Simulation summary

We ran DD-RSH-CAM on Ge-site P in rhombohedral La2GeI2 in R-3m, #166 (substitution level 1/7) and found that its largest single-site spin moment (m_max) is 0.037 μ_B.
When β-nickel diphosphate is calculated with r²SCAN (remark: not the ground state), the largest single-site spin moment (m_max) is 1.734 μ_B.